[DFT-PBEsol] Fe2CoNi2 (space group I4/mmm), substitutional Ga on the Ni site, sublattice concentration 1/10: substitution energy = -0.92 eV
[DFT-r2SCAN] Ru2PtNi (space group Pmmm): lattice constant a = 2.666 Å, lattice constant b = 3.791 Å, lattice constant c = 5.278 Å, density = 14.19 g/cm³, mean distance to the nearest neighbour = 2.528 Å, shortest distance between two atoms = 2.429 Å
[DFT-PBE] δ-Al3Ni2, (0001) slab, 4.9 Å thin film: mean distance to the nearest neighbour = 2.445 Å, distance between the film's outermost nuclei = 3.264 Å, shortest distance between two atoms = 2.439 Å
[DFT-HSE06] MgGeP2 (space group Pna21), (010) slab, 4.1 Å thin film: electron affinity = 3.92 eV
[PET-OMat-S (machine-learned potential)] PbSnSe2 (space group R-3m), (11-20) slab, 6.4 Å thin film: surface energy = 0.47 J/m2
[DFT-PBEsol] Ga2NAs (space group P3m1), (11-20) slab, 3.6 Å thin film: mean distance to the nearest neighbour = 1.979 Å, distance between the film's outermost nuclei = 2.891 Å, shortest distance between two atoms = 1.839 Å
[DFT-PBEsol] CoPdNiSi6 (space group Imm2), (100) slab, 5.7 Å thin film (remark: doubtful): density of states within about 0.2 eV of the Fermi level = 0.554 states/eV per atom
[DFT-PBEsol] HfSn2SiO8 (space group Cmmm): lattice constant a = 6.530 Å, lattice constant b = 6.587 Å, lattice constant c = 6.178 Å
[DFT-PBEsol] Co3Al2GeO8 (space group Imm2) (remark: doubtful): density of states within about 0.4 eV of the Fermi level = 0.429 states/eV per atom, spin polarisation near the Fermi level = -4.58 %
[DFT-PBE] InGaAlAs3 (space group Imm2), (010) slab, 4.2 Å thin film: surface energy = 0.45 J/m2
[PBE+D3(BJ)] Si2GeN4 (space group P1) (remark: doubtful: it includes the strain energy of another functional's geometry): formation energy = -0.83 eV/atom
[DFT-PBEsol] LaCuGe (space group P63/mmc), (11-20) surface, 4.3 Å film (remark: doubtful): density of states within about 0.2 eV of the Fermi level = 0.313 states/eV per atom
[rev-vdW-DF2] ThPdSn (space group F-43m), (110) slab, 14.2 Å thin film (remark: doubtful: it includes the strain energy of another functional's geometry): surface energy = 1.52 J/m2
[DFT-PBE] ordered Cs0.6K0.4Cl (space group P4/mmm): formation energy = -1.94 eV/atom
[DFT-PBEsol] CoIr2 (space group P-3m1), (0001) slab, 12.7 Å thin film: mean distance to the nearest neighbour = 2.540 Å, distance between the film's outermost nuclei = 10.37 Å, shortest distance between two atoms = 2.527 Å
[vdW-DF-cx] rock-salt ScS (space group Fm-3m), Br substituting for S, 1 in 16: density of states within about 0.4 eV of the Fermi level = 0.559 states/eV per atom
[PW91] GaSe (space group P63/mmc): density of states within about 0.2 eV of the Fermi level = 0.300 states/eV per atom, mean Fermi velocity = 7.964 10⁵ m/s
[DFT-PBEsol] AgCoO2 (space group R-3m), (11-20) slab, 8.5 Å thin film: surface energy = 1.54 J/m2
[DFT (LDA)] NaSnP (space group P63mc), neutral Sn self-interstitial, 24-atom simulation cell: largest shift of a host atom = 1.438 Å
[PET-OMAD-S (machine-learned potential)] GaAl3As3Sb (space group Cm), (010) slab, 4.1 Å thin film: surface energy = 0.61 J/m2
[DFT-PBE] ScIn2AlN4 (space group P-42m), substitutional Cd on the In site, x_Cd = 6.25%: net spin moment of the cell = 1 μB, largest spin moment on one atom = 0.114 μB
[HSE06@PBE] alpha-LiAlO2 (space group R-3m), (11-20) surface, 4.2 Å film: calculated smallest direct gap = 4.127 eV
[DFT-PBEsol] HfMoAs2 (space group Imm2), neutral Mo-on-As antisite (next to 2 Hf and 4 Mo), 36-atom cell: density of states within about 0.4 eV of the Fermi level = 0.342 states/eV per atom
[DFT-PBEsol] TiNbO4, film with its surfaces parallel to the (100) planes, ~13 Å thick ({110} of the parent tetragonal lattice), outermost O replaced by Se: work function = 5.07 eV
[r²SCAN+rVV10] SbAsI6 (space group R3), free-standing 2D crystal, 2-layer slab (remark: doubtful): electron affinity = 3.92 eV
[DFT-PBEsol] WTe2, free-standing 2D crystal: electron affinity = 3.54 eV
[SCAN] InN (space group F-43m), neutral In vacancy, 32-atom cell: net spin moment of the cell = 3.074 μB, largest spin moment on one atom = 0.499 μB
[DFT-PBEsol] ilmenite-type LiNbO3, (0001) slab, 4.7 Å thin film: surface energy = 0.29 J/m2
[MACE-MPA-0+D3(BJ) (machine-learned potential)] In5P2AsSb2 (space group R3m), (11-20) slab, 4.4 Å thin film: surface energy = 0.54 J/m2
[DFT-PBEsol] InGaPSb (space group R3m), (11-20) surface, 8.4 Å film: mean distance to the nearest neighbour = 2.498 Å, distance between the film's outermost nuclei = 7.657 Å, shortest distance between two atoms = 2.367 Å
[rSCAN] InGaSTe (space group Pmn21), (100) slab, 8.2 Å thin film (remark: doubtful: it includes the strain energy of another functional's geometry): surface energy = 0.13 J/m2
[DFT-PBEsol] GeSi3 (space group P3m1): volume = 20.6 Å³/atom